Simulation summary

Crystal	Symmetry	Functional	Remark	Lowest zone-center optical phonon frequency (negative if imaginary) [1/cm]
α-N	Pa3̄	SevenNet-0+D3(BJ) (machine-learned potential)	doubtful: the result may have an error that comes from the set-up or the analysis	-31.86